{"compound": "HgPo", "space_group": "P3121", "method": "r2SCAN", "calculated band gap [eV]": 0.48}
{"compound": "SrPd4Ag", "space_group": "F-43m", "method": "optB86b-vdW", "density of states within about 0.4 eV of the Fermi level [states/eV per atom]": 0.619}
{"compound": "RuIr3O8", "space_group": "Immm", "system": "neutral Ru-on-Ir antisite (site 2 of 2), 24-atom cell", "method": "r2SCAN", "mean outward shift of the defect site's first shell of neighbours [Å]": -0.013, "largest shift of a host atom [Å]": 0.018}
{"compound": "Rb2SrSn2Se4", "space_group": "C2/m", "system": "(010)-oriented surface, thickness t = 4.2 Å", "method": "HSE06", "calculated smallest direct gap [eV]": 1.780}
{"compound": "Ti3AlC", "space_group": "R-3m", "system": "In substituting for Al, 1 in 7", "method": "r2SCAN", "substitution energy [eV]": 0.06}
{"compound": "W2SSe2Te", "space_group": "P3m1", "system": "V_Se× center (site 1 of 2), supercell size: 24 atoms, reference: pure elements", "method": "LDA", "remark": "doubtful: it includes the strain energy of another functional's geometry", "formation energy [eV]": 3.30}
{"compound": "ZnIn2S2Se2", "space_group": "P1", "system": "P_Se center (site 2 of 2), 1/10 substitution", "method": "r2SCAN", "calculated widest gap near the Fermi level [eV]": 0.970, "calculated gap between filled and empty levels [eV]": 0.970}
{"compound": "Sc4Au2AgGa", "space_group": "R-3m", "system": "neutral Ag vacancy, 32-atom cell, from the pure elements", "method": "PBEsol", "formation energy [eV]": 1.12}
{"compound": "NiAgAl3", "space_group": "R3m", "system": "(11-20)-oriented surface, thickness t = 8.5 Å", "method": "r2SCAN", "work function [eV]": 4.15}
{"compound": "Hf2As", "space_group": "P-62m", "system": "(10-10)-oriented surface, thickness t = 6.2 Å", "method": "r²SCAN+SOC", "surface energy [J/m2]": 1.55}
{"compound": "Ga5N2P2Sb", "space_group": "Cm", "system": "V_Ga× center (site 3 of 5), supercell size: 30 atoms, reference: pure elements", "method": "MS-B86bl", "remark": "doubtful: it includes the strain energy of another functional's geometry", "formation energy [eV]": 2.39}
{"compound": "InAl2N2P", "space_group": "Cm", "system": "neutral P vacancy (next to 4 Al), 36-atom cell", "method": "HSE06", "calculated widest gap near the Fermi level [eV]": 0.814, "calculated gap between filled and empty levels [eV]": 0.417, "net spin moment of the cell [μB]": 1, "largest spin moment on one atom [μB]": 0.102}
{"compound": "La8PtPd5", "space_group": "I-4", "system": "Ni_Pd center (site 1 of 2), 1/10 substitution", "method": "PET-OMat-S (machine-learned potential)", "substitution energy [eV]": 1.05}
{"compound": "LaPdSi", "space_group": "I41md", "system": "Gd_La center, with 25% gadolinium", "method": "PBEsol+U", "density of states within about 0.4 eV of the Fermi level [states/eV per atom]": 0.663, "spin polarisation near the Fermi level [%]": 2.52, "net spin moment of the cell [μB]": 7.255, "largest spin moment on one atom [μB]": 6.928}
{"compound": "V3Mo2Ru", "space_group": "P4/mmm", "method": "HISS", "density of states within about 0.4 eV of the Fermi level [states/eV per atom]": 0.411}
{"compound": "Mg2FeO4", "space_group": "Fddd", "system": "O_i× center, supercell size: 28 atoms", "method": "r2SCAN", "largest shift of a host atom [Å]": 0.563}
{"compound": "Y3NiTe", "space_group": "P21/m", "method": "r2SCAN", "volume [Å³/atom]": 26.2}
{"compound": "Rb2Co2NiS4", "space_group": "Fmmm", "system": "Au_Ni center, 1/4 substitution", "method": "r²SCAN+rVV10", "remark": "doubtful: it includes the strain energy of another functional's geometry", "substitution energy [eV]": 1.83}
{"compound": "Sc2Ti2SiGe", "space_group": "Imma", "method": "PET-OMAD-S (machine-learned potential)", "volume [Å³/atom]": 17.8}
{"compound": "HfZrN2", "space_group": "Pmmn", "system": "W_Hf center, 1/8 substitution", "method": "HSE06", "remark": "doubtful: it includes the strain energy of another functional's geometry", "substitution energy [eV]": 3.57}
{"compound": "Rb2GeClI2Br", "space_group": "Immm", "method": "r2SCAN", "mean electron effective mass [m_e]": 0.19}
{"compound": "ZrTaN3", "space_group": "Pnma", "system": "Ge_Ta center, 1/8 substitution", "method": "PET-OMat-S+D3(BJ) (machine-learned potential)", "substitution energy [eV]": 5.15}
{"compound": "PbMn2Cl6", "space_group": "P-31m", "method": "LDA", "calculated band gap [eV]": 1.98}
{"compound": "CdHg2Zn3Se6", "space_group": "Pmm2", "system": "V_Se× center (site 3 of 6), supercell size: 24 atoms", "method": "r2SCAN", "mean outward shift of the defect site's first shell of neighbours [Å]": -0.228, "largest shift of a host atom [Å]": 1.625}
{"compound": "GaAl3As3Sb", "space_group": "P3m1", "system": "(11-20)-oriented surface, thickness t = 10.2 Å", "method": "HISS", "electron affinity [eV]": 3.76}
{"compound": "LaRh2SbAs", "space_group": "P4/nmm", "system": "(100) surface, 6.6 Å film", "method": "LDA", "density of states within about 0.2 eV of the Fermi level [states/eV per atom]": 0.827}
{"compound": "CdHg3Zn2S6", "space_group": "P3m1", "system": "neutral S vacancy (site 1 of 6), 36-atom cell", "method": "DD-PBE0", "calculated widest gap near the Fermi level [eV]": 1.421, "calculated gap between filled and empty levels [eV]": 1.421}
{"compound": "Pt8Al", "space_group": "I4/mmm", "method": "HSEsol", "density of states within about 0.2 eV of the Fermi level [states/eV per atom]": 0.688}
{"compound": "Ti7BiGa4N4", "space_group": "Cm", "system": "short dopant–dopant distance", "method": "HSE06", "remark": "doubtful: it includes the strain energy of another functional's geometry", "interaction energy of the pair (negative for attraction) [eV]": -3.560}
{"compound": "CaAu2Si2", "space_group": "I4/mmm", "system": "(100)-oriented surface, thickness t = 8.6 Å", "method": "PBEsol+D3(BJ)", "density of states within about 0.2 eV of the Fermi level [states/eV per atom]": 0.323}
{"compound": "Y2ScGe2", "space_group": "P4/mbm", "system": "(101) surface, 9.1 Å film", "method": "PBEsol", "work function [eV]": 3.30}
{"compound": "TaFeRhZn", "space_group": "F-43m", "system": "(110) surface, 4.2 Å film", "method": "PBEsol", "density of states within about 0.2 eV of the Fermi level [states/eV per atom]": 0.912, "spin polarisation near the Fermi level [%]": -46.74, "largest spin moment on one atom [μB]": 1.336}